Computed values

Compound, Symmetry, Case, Method, Mean phonon thermal conductivity κ_ph at a temperature of 300 K [W/(m K)], Lattice contribution to the thermal conductivity normal to the c axis at room temperature [W/(m K)], Lattice thermal conductivity κ_L along c at room temperature [W/(m K)], Lattice thermal conductivity (κ_xx + κ_yy + κ_zz)/3 at room temperature with one isotope per element [W/(m K)]
HfZrO4 (hafnium zirconate), P-4m2, at 10 GPa, PET-MAD-S 1.6 (machine-learned potential), 7.065, 7.562, 6.070, 7.083